DFT results

## α-quartz O2Si(0001) surface in P3221, trigonal, film 7.3 angstroms in thickness
SevenNet-l3i5 (machine-learned potential) results
E_surf: 2.19 J/m²
observed: O2Si (quartz, P3121): mean surface energy = 0.78 J/m² (powder)

## Al2O7Si2(001) surface in C2/c, monoclinic, film 4.4 angstroms in thickness
optB88-vdW results
remark: doubtful: it includes the strain energy of another functional's geometry
E_surf: 1.63 J/m²

## B8 AlAs(11-20) surface, film 7.5 angstroms in thickness
DFT-PBE results
remark: doubtful: it includes the strain energy of another functional's geometry
E_surf: 0.35 J/m²

## AgLi3(0001) surface in P63/mmc, hexagonal, film 7.0 angstroms in thickness
RPBE results
remark: doubtful: it includes the strain energy of another functional's geometry
E_surf: 0.59 J/m²

## AlCoMnSi(110) surface in F-43m, cubic, film 7.9 angstroms in thickness
DFT-r2SCAN results
remark: doubtful: it includes the strain energy of another functional's geometry
E_surf: 2.29 J/m²

## TaCu in R-3m, (10-10) surface, 6.5 Å film
ADP (force field) results
E_surf: 1.87 J/m²

## PtPdSi in I-4m2, (100) surface, 4.1 Å film
PW91 results
remark: doubtful: it includes the strain energy of another functional's geometry
E_surf: 1.36 J/m²

## CoGe2Ni(010) surface in Pmc21, orthorhombic, film 17.6 angstroms in thickness
DFT-r2SCAN results
E_surf: 2.02 J/m²

## Al2Ga2GePd(11-20) surface in R3m, rhombohedral, film 8.6 angstroms in thickness
DFT (LDA) results
remark: doubtful: it includes the strain energy of another functional's geometry
E_surf: 0.99 J/m²

## FeB-type SiTi(100) surface, film 16.3 angstroms in thickness
MACE-MPA-0 (machine-learned potential) results
E_surf: 2.30 J/m²

## Se2Ti9(010) surface in Pbam, orthorhombic, film 23.0 angstroms in thickness
DFT-PBEsol results
E_surf: 1.59 J/m²

## rock-salt SiC in Fm-3m, (001) surface, 16.2 Å film
DFT (LDA) results
E_surf: 1.70 J/m²
observed: SiC (phase not stated): mean surface energy = 2.8 J/m² (ceramic)